Calculated properties

Rb₂In₂As₂O (space group C2/m) by MACE-MPA-0 (machine-learned potential) -> elastic Debye temperature 183.3 K
Rb₂KTa₂NbO₉ (space group P3m1) by DFT (PBEsol) -> elastic Debye temperature 347.3 K
SrPd₂Al (space group R3̄m) by DFT (PBEsol) -> elastic Debye temperature 249.2 K
ZrNiZn₃ (space group P2₁/m) by DFT (PBEsol) -> elastic Debye temperature 328.2 K
Si2S3O (space group C2) by DFT (r2SCAN) -> elastic Debye temperature 408.0 K
VFe₅S₈ (space group Pm) by PET-OMat-S (machine-learned potential) -> elastic Debye temperature 347.8 K
Ni5Ag3 (space group Fmmm) by EAM (force field) -> elastic Debye temperature 252.3 K
ScSiGeTaO₈ (space group I4̄m2) by SevenNet-0+D3(BJ) (machine-learned potential) -> elastic Debye temperature 584.8 K
CuAlSeTe (space group Cc) by DFT (PBEsol) -> elastic Debye temperature 265.9 K
Na₂AgCl₃ (space group I4/mmm) by DFT (PBEsol) -> elastic Debye temperature 242.0 K
Hf₂ZrRu₃Ge₂Si (space group Amm2) by MACE-MPA-0 (machine-learned potential) -> elastic Debye temperature 383.9 K
BaGeP2 (space group I-42d) by DFT (PBEsol) -> elastic Debye temperature 260.1 K